Computed values

According to r2SCAN with HSE06 band edges, Vac_Bi in triclinic Bi4O7 (P-1, no. 2) (2i, frac. coords. 0.48 0.01 0.76, atomic μ fixed by the host's decomposition phases) (remark: From another starting structure this defect rearranged the whole cell, so a lower form exists, its energies are upper limits, and its levels may be wrong) has an E_form at the VBM (q = -1) of 3.86 eV.
According to r2SCAN+rVV10 with HSE06 band edges, Zr on La's site in TlLaGeSe4 (Pbca) (in the growth that favours it most) has an E_form at the VBM (q = +1) of -0.11 eV, an E_form at the VBM (q = 0) of 1.33 eV and an E_form at the VBM (q = -1) of 2.88 eV.